Q: What does r²SCAN on r²SCAN+rVV10 geometries give for a surface O atom (bonded to Si, and to Hf of the adsorbate; 0.3 Å below the adsorbate-free surface's top heavy atom) beside the adsorbed product of the step O-HfCl3* + tBuOH → O-HfCl2(OtBu)* + HCl (earlier: HfCl4 binds at O-H and loses Cl as HCl) on (101) face of alpha-cristobalite SiO2 carrying 4.9 hydroxyls per square nanometre as single silanols (coverage 0.61 × 10¹⁴ cm⁻²) (remark: the product may have lower forms)?
A: The ground-state partial charge on O from Bader analysis is -1.44 e and the Bader charge of O with the core hole (hole charge included) is -0.82 e.